At the PBEsol level, Au<sub>2</sub>Rb<sub>2</sub>Se<sub>3</sub>S (space group Amm2, no. 38) shows a mean electronic relative permittivity of 7.337 and a long-wavelength refractive index (mean over directions) of 2.709.
According to LDA, HfRaO<sub>3</sub> (space group Pm-3m, no. 221) has a lowest optical phonon at the zone centre (negative if imaginary) of 114.9 cm⁻¹, a mean electronic relative permittivity of 4.808, a long-wavelength refractive index (mean over directions) of 2.193 and a birefringence (extraordinary less ordinary index) of 0.000.